crystal & system & functional & remark & W_sep, cleavage plane in WSi₂ behind its interfacial layer [J/m2] \\
\hline
coincidence interface of tetragonal WSi2(110) with Si-terminated 3C-SiC(111) & lattices matched 4:9 by surface cells, in-plane rotation 0.2°, SiC lattice strained to fit by -1.7% and -2.5% & DFT-r2SCAN & not checked against measurements; an idealized interface & 3.96 \\
coincidence interface of tetragonal WSi2(110) with Ti-terminated TiN(111) & lattices matched 4:9 by surface cells, in-plane rotation 0.2°, TiN lattice strained to fit by 1.2% and 0.4% & RPBE & not checked against measurements; an idealized interface & 3.77 \\